clean NiSi(010) slab (Miller indices referred to the Pnma cell with b shortest), Cl atom (bonded to Ge) of intact adsorbed GeCl4, areal coverage of 0.89 per square nanometer / r2SCAN+rVV10 (remark: the thin slab distorts; the surface is metastable, as it has a lower form; partly dissociated, with a bond stretched by over 18%; at best metastable, as a reacted form is lower) / bond distance R(Cl–Ge) 2.15 Å / perpendicular height above the outermost heavy atom of the adsorbate-free substrate 4.3 Å